Calculations on KTaN2 in Fd-3m with r²SCAN yield a formation energy of -1.03 eV/atom.
With revTPSS, we obtain for Sn$_6$Se$_5$Te in P$\bar{3}$m1, No. 164 (remark: doubtful: it includes the strain energy of another functional's geometry) a formation energy of -0.46 eV/atom.
With RPA@r2SCAN, we obtain for NiAs-type platinum monobismuthide a formation energy of -0.28 eV/atom.
With rev-vdW-DF2, we obtain for V$_2$S$_3$Se in P3m1, No. 156 a formation energy of -0.96 eV/atom.
With PET-OMAD-S (machine-learned potential), we obtain for SnInSb in R3m, No. 160 a formation energy of 0.01 eV/atom.
With PET-MAD-S 1.6 (machine-learned potential), we obtain for tin monosulfide in Imm2, No. 44 (remark: doubtful: it includes the strain energy of another functional's geometry) a formation energy of -0.47 eV/atom. Experiment gives SnS (Pnma) a formation enthalpy of -100 kJ/mol (298 K).
Calculations on SrGeF in R-3m with PBEsol yield a formation energy of -2.20 eV/atom.
With OFR2, we obtain for ZrLaC$_2$ in R$\bar{3}$m, No. 166 (remark: doubtful: it includes the strain energy of another functional's geometry) a formation energy of -0.35 eV/atom.
With BEEF-vdW, we obtain for CoKC$_4$O$_4$ in I$\bar{4}$, No. 82 (remark: doubtful: it includes the strain energy of another functional's geometry) a formation energy of -0.92 eV/atom.
Calculations on Mg$_2$SnCa$_2$Se$_5$ in I4mm, No. 107 with r2SCAN-L (remark: doubtful: it includes the strain energy of another functional's geometry) yield a formation energy of -1.45 eV/atom.
With r2SCAN+rVV10, we obtain for Hf$_3$S$_5$Te in P3m1, No. 156 a formation energy of -1.72 eV/atom.
Calculations on IrZrLiSi in F$\bar{4}$3m, No. 216 with RPA@r2SCAN yield a formation energy of -0.81 eV/atom.
With optB86b-vdW, we obtain for Al$_2$CoIr$_2$ in I4/mmm, No. 139 (remark: doubtful: it includes the strain energy of another functional's geometry) a formation energy of -0.37 eV/atom.
With MACE-MPA-0 (machine-learned potential), we obtain for Mg$_2$Ca$_2$SiGe in Cm, No. 8 a formation energy of -0.51 eV/atom.
With PET-MAD-S 1.6 (machine-learned potential), we obtain for VTlN$_2$ in Fd$\bar{3}$m, No. 227 a formation energy of -0.48 eV/atom.
Calculations on CoAgNi4Al8 in P2/m with MACE-MPA-0 (machine-learned potential) yield a formation energy of -0.48 eV/atom.
Calculations on Al$_6$IrNi$_3$Pt$_2$ in Amm2, No. 38 with r²SCAN yield a formation energy of -0.84 eV/atom.
With r²SCAN, we obtain for Al$_3$Fe$_2$Ce in P6/mmm, No. 191 (remark: doubtful) a formation energy of -0.28 eV/atom.
With HSE06, we obtain for CrVO4-type aluminum phosphate (remark: doubtful: it includes the strain energy of another functional's geometry) a formation energy of -2.75 eV/atom. Experimentally, AlPO4 (hexagonal, P3121) has a formation enthalpy of -1733 kJ/mol, or -2.9936 eV/atom (298 K).
With GAM, we obtain for ZnHg$_5$S$_4$Te$_2$ in P3m1, No. 156 a formation energy of -0.03 eV/atom.
Calculations on LaCuSb in P63/mmc with PET-OMat-S (machine-learned potential) yield a formation energy of -0.80 eV/atom.
With LDA, we obtain for AuNaTe in P6$_3$/mmc, No. 194 a formation energy of -0.50 eV/atom.
With LDA, we obtain for Al$_6$Cu$_2$CaSr in Amm2, No. 38 (remark: doubtful: it includes the strain energy of another functional's geometry) a formation energy of -0.31 eV/atom.
Calculations on ZnCo$_3$La$_4$ in Pmm2, No. 25 with PBEsol yield a formation energy of -0.09 eV/atom.
With r²SCAN, we obtain for Ti2NiSi2 in P4/mbm a formation energy of -0.77 eV/atom.
With r²SCAN, we obtain for RhLiS$_2$ in R$\bar{3}$m, No. 166 a formation energy of -0.94 eV/atom.
Calculations on Ga$_5$InAsP$_5$ in P3m1, No. 156 with HSE06 (remark: doubtful: it includes the strain energy of another functional's geometry) yield a formation energy of -0.44 eV/atom.
With r2SCAN+D3(BJ), we obtain for C$_8$H$_{24}$Cl$_2$CuN$_4$O$_8$ in P$\bar{1}$, No. 2 a formation energy of -0.23 eV/atom.
Calculations on Bi$_2$BaO$_6$ in P$\bar{3}$1m, No. 162 with r²SCAN yield a formation energy of -1.50 eV/atom.
With AM05, we obtain for Cu$_2$Ag in Cmcm, No. 63 a formation energy of 0.09 eV/atom.
Calculations on spinel nickel germanate with PBEsol yield a formation energy of -1.12 eV/atom.
With LDA, we obtain for cesium hexafluorocobaltate(IV) in Fm$\bar{3}$m, No. 225 (remark: doubtful: it includes the strain energy of another functional's geometry) a formation energy of -2.38 eV/atom.